Calculated properties

When C4 Mo1 N1 V1 W3 [Cm] (+1.5% uniaxial strain along [100]) is calculated with GGA-PBEsol, the electronic DOS in a window of about ±0.2 eV centered on the Fermi energy is 0.164 states/eV per atom, the total energy per atom referenced to zero strain is 5.357 meV per atom and the uniaxial normal stress (compression negative) is 11.57 GPa.

We ran LDA on Ce1 Ga1 Ni1 [P-62m] and found that its electronic DOS in a window of about ±0.2 eV centered on the Fermi energy is 0.992 states/eV per atom.

We ran r²SCAN on Ba2 Cr1 Mn1 O6 [P4/mmm] (remark: not the ground state) and found that its electronic DOS in a window of about ±0.2 eV centered on the Fermi energy is 0.369 states/eV per atom, its DOS spin polarization near E_F is 100 % and its largest local magnetic moment (spin contribution) is 2.670 μ_B.

When Ge1 Si1 Sn1 [P3m1] is calculated with revPBE (remark: doubtful), the electronic DOS in a window of about ±0.2 eV centered on the Fermi energy is 0.049 states/eV per atom.

We ran r²SCAN on VWN2 [Pmm2] (-0.8% uniaxial strain along [001]) and found that its electronic DOS in a window of about ±0.2 eV centered on the Fermi energy is 0.463 states/eV per atom, its average Fermi velocity is 4.006 10⁵ m/s, its total energy per atom referenced to zero strain is 1.214 meV per atom and its uniaxial normal stress (compression negative) is -4.931 GPa.

We ran GGA-PBEsol on Ag1 In2 [I4/mcm] and found that its electronic DOS in a window of about ±0.2 eV centered on the Fermi energy is 0.375 states/eV per atom.

When Mo1 N3 Nb2 [P-6m2] (on the lattice of W2MoN3) is calculated with r²SCAN, the electronic DOS in a window of about ±0.2 eV centered on the Fermi energy is 0.356 states/eV per atom.

When a sheet of SnMoSe4 (+0.8% uniaxial strain in its plane, at right angles to a shortest lattice vector) is calculated with RPBE, the electronic DOS in a window of about ±0.2 eV centered on the Fermi energy is 0.331 states/eV per atom.

When CsRb [P4/mmm] is calculated with optB86b-vdW, the electronic DOS in a window of about ±0.2 eV centered on the Fermi energy is 1.019 states/eV per atom and the average Fermi velocity is 4.535 10⁵ m/s.

We ran GGA-PBEsol on Ge1 Mn1 Se3 [R3] (remark: not the ground state) and found that its electronic DOS in a window of about ±0.2 eV centered on the Fermi energy is 0.670 states/eV per atom and its largest local magnetic moment (spin contribution) is 3.057 μ_B.

We ran SCAN on Al1 Fe1 La2 O6 [P4/mmm] and found that its electronic DOS in a window of about ±0.2 eV centered on the Fermi energy is 0.132 states/eV per atom and its DOS spin polarization near E_F is -44.35 %.

When Ag2 Pd1 Sn1 [Pm] is calculated with GGA-PBEsol, the electronic DOS in a window of about ±0.2 eV centered on the Fermi energy is 0.361 states/eV per atom.